Computed values

[DFT (r2SCAN)] Th substituting for Ir at the Σ5 (310)[001] symmetric tilt grain boundary in fcc Ir, one Th atom per 0.23 nm² of boundary, pulled along its normal at 0 K with the lateral lattice held, 44-site bicrystal 3.9 Å across at its narrowest with boundaries 14 Å apart (remark: not checked against measurements; a rearranged structure's, as its atoms slid first; usually a few % past an instability): peak normal stress σ_max in an ab initio tensile test = 24.1 GPa